compound	space group	method	magnetization M [μ_B/atom]
triclinic C$_{12}$H$_{12}$Br$_6$N$_6$Re	#2	r2SCAN+rVV10	0.00
cubic Sr$_2$Pt$_3$O$_9$	#197	DFT (r2SCAN)	0.14
rhombohedral EuPuF$_6$	#166	r2SCAN+U	1.38
tetragonal Ni$_{14}$AlGe	#123	DFT (r2SCAN)	0.50
orthorhombic NH$_4$Cu(HSeO$_3$)$_2$Cl	#62	DFT (r2SCAN)	0.00
monoclinic Tl$_5$PuSe$_4$	#12	r2SCAN+rVV10	0.00
monoclinic Ba$_3$RhPd	#11	DFT (r2SCAN)	0.07
monoclinic LaCe$_3$Th$_2$P$_6$	#12	r2SCAN+rVV10	0.00
rhombohedral MnCN$_2$	#166	DFT (r2SCAN)	0.00
monoclinic Gd$_5$Pd$_2$O$_{12}$	#12	DFT (r2SCAN)	1.79
tetragonal Np$_2$O$_2$IBr	#99	r2SCAN+rVV10	1.33
Ti2CrCu	P4/mmm	DFT (r2SCAN)	0.22
orthorhombic FeNiRhPd	#47	DFT (r2SCAN)	1.35
rhombohedral K$_4$LaCe$_3$S$_8$	#166	r2SCAN+rVV10	0.19
tetragonal Mo$_3$CrRh$_4$	#139	DFT (r2SCAN)	0.00
monoclinic Ni$_5$RuRh$_4$	#12	DFT (r2SCAN)	0.74